Computed values

compound	space group	theory	result
alpha-manganese sulfide	-	HSE06	theoretical minimum direct energy gap 3.46 eV
In6 Ir1 Sb2	P-62m	r²SCAN+rVV10	V/N 24.4 A^3/atom
Bi2 Ca1 In5	Pbam	r²SCAN+rVV10	ε_2^inter(3 eV) 12; ε_2^inter(5 eV) 3.0
C1 F1 O2 Rb1	P21/m	r²SCAN	E_hull 14 meV atom⁻¹; cohesive energy 4.94 eV per atom; ρ_calc 2.71 g cm⁻³